Pb3YBiSe3 in Pm-3m, (100) surface
functional: r2SCAN+rVV10
surface energy σ: 0.31 J/m²

orthorhombic MnNiMgO4 in Cmmm, no. 65, (010) face
functional: r2SCAN+U
surface energy σ: 1.23 J/m²